{"compound": "Pt3ZnGa2", "space_group": "P4/mmm, tetragonal", "method": "HSE06", "energy of formation [eV/atom]": -0.69}
{"compound": "PtNi2Ge3", "space_group": "P4/mmm, tetragonal", "method": "PBEsol", "energy of formation [eV/atom]": -0.12}